DFT (PBEsol) run on Ti4BeN2 (space group Cmcm), (023) surface plane finished: workfunction = 3.67 eV
DFT (r2SCAN) run on Zr2Ta4Al7 (space group R-3m) (remark: the magnetic order is undecided) finished: net magnetic moment μ = 0.04 μ_B/atom